Computed values

Cu3FeRh4O9 (P-6m2); r2SCAN+U (remark: the magnetic order is undecided); largest local moment 3.64 μ_B; saturation magnetization 0.00 T
CrGe2O6 (P4_2/mnm); r2SCAN+U; formation enthalpy -1.94 eV/atom
Mg2TiVN4 (I-4m2); DFT-PBEsol; formation enthalpy -1.20 eV/atom
K3OsNb2O6(BO3)2 (Ima2); DFT-r2SCAN; total magnetic moment per atom 0.00 μB/atom
Co2As2O7 (C2); r2SCAN+U; largest local moment 2.64 μ_B; saturation magnetization 0.00 T; energy gain of the FM state over the most stable alternative spin configuration -10 meV per magnetic atom
AlV2F9 (P-3m1); r2SCAN+U; bulk modulus K 120 GPa
In4WO5 (P2_1/c); DFT-r2SCAN (remark: the magnetic order is undecided); largest local moment 0.20 μ_B; saturation magnetization 0.02 T; absolute value of the spin polarization at E_F 29 %; energy gain of the FM state over the most stable alternative spin configuration 0.0 meV per magnetic atom
Ba3Sb2O8(01-18) (R-3m); DFT-r2SCAN; surface energy γ 0.67 J/m2
Ni2Pd3Cu2Au (P4mm); DFT-r2SCAN; total magnetic moment per atom 0.29 μB/atom
V2Ni3Si (P6_3/mmc); DFT-r2SCAN; cell volume per atom 11.7 A^3/atom
Cs5CuGaSb3 (R3m); r2SCAN+rVV10; formation enthalpy -0.41 eV/atom
Ba3NiPt5 (P-3m1); DFT-r2SCAN; mass density 12.87 g cm⁻³; decomposition energy ΔE_d (compound minus competing phases) 75 meV/atom; cohesive energy per atom 5.05 eV/atom; DOS(E_F) 0.48 per eV per atom
Y2CoSe4 (Fd-3m); r2SCAN+rVV10; formation enthalpy -1.57 eV/atom
NbCo2CdP3 (Pmm2); r2SCAN+rVV10; cell volume per atom 15.4 A^3/atom
AgGeF3 (P21/c); DFT-r2SCAN; formation enthalpy -1.93 eV/atom
Cu4FeTiO6 (Cm); r2SCAN+U; formation enthalpy -1.51 eV/atom
NaAgFe2S4 (Pc); DFT-r2SCAN; formation enthalpy -0.65 eV/atom
AuRuF7 (P2_1/c); r2SCAN+rVV10; largest local moment 1.50 μ_B; saturation magnetization 0.00 T; energy gain of the FM state over the most stable alternative spin configuration -22 meV per magnetic atom
BaGe2O4 (P2_1/c); DFT-r2SCAN; computed smallest valence-to-conduction band separation at the same k-point 3.84 eV
Zr2GeO2 (P-1); DFT-r2SCAN; formation enthalpy -2.53 eV/atom
SrPd3Si5 (Pmmn); DFT-r2SCAN; cell volume per atom 17.3 A^3/atom
CuIn2Ge2N5 (Pmmm); DFT-r2SCAN; formation enthalpy 0.21 eV/atom
PrB2O4Cl (P2_1); r2SCAN+rVV10; modulus of elasticity in shear 39 GPa; Young's modulus 100 GPa
V3MnGa2N2 (P63/mmc); DFT-r2SCAN; mass density 6.68 g cm⁻³; decomposition energy ΔE_d (compound minus competing phases) 74 meV/atom; cohesive energy per atom 4.82 eV/atom; DOS(E_F) 0.70 per eV per atom
Cu7V2O6 (P-3); r2SCAN+U (remark: the magnetic order is undecided); total magnetic moment per atom 0.07 μB/atom
cadmium diarsenide (I4_122); DFT-HSE06; computed smallest valence-to-conduction band separation at the same k-point 1.50 eV
Sc4FeRh3 (Im-3m); DFT-r2SCAN (remark: the magnetic order is undecided); largest local moment 2.26 μ_B; saturation magnetization 0.00 T; absolute value of the spin polarization at E_F 0.00 %
Mg4Mn3Ga3 (Pmma); DFT-r2SCAN; mass density 4.44 g cm⁻³; decomposition energy ΔE_d (compound minus competing phases) -9 meV/atom; cohesive energy per atom 2.68 eV/atom; DOS(E_F) 0.36 per eV per atom
NiAl2SiO6 (R3); DFT-HSE06; HSE06 Young's modulus 380 GPa; modulus of elasticity in shear 151.5 GPa; HSE06 bulk modulus 257 GPa
ScFeSi (Pnma), double counting: fixed, bands: pbesol, kelvin: 600; PBEsol+DMFT at 600 K with a fixed double counting, paramagnetic; band gap of the paramagnetic state from DMFT 0.0 eV; m*/m_DFT from DMFT 2.40; DMFT Sommerfeld coefficient C_el/T per formula unit 21.3 mJ/(mol K²); largest PM-state long-lived site magnetic moment along one axis calculated with DMFT 1.10 μ_B; largest equal-time local moment ⟨m_z²⟩^(1/2) from dynamical mean-field theory (DMFT) 2.03 μ_B
Ti2O3(SO4) (C2/c); PET-MAD, harmonic, on a structure that the potential relaxed and DFT didn't; MLIP-predicted lowest ω_opt(Γ) (< 0 if imaginary) 73 cm⁻¹; highest Γ-point phonon frequency without LO-TO splitting (machine-learning potential) 1241 cm⁻¹; lowest phonon frequency at cell-doubling wavevectors from a machine-learning potential (negative if imaginary) 50 cm⁻¹; highest phonon frequency from a machine-learned interatomic potential 1241 cm⁻¹
Zn3Fe2SiS8 (P21); DFT-r2SCAN; cell volume per atom 20.5 A^3/atom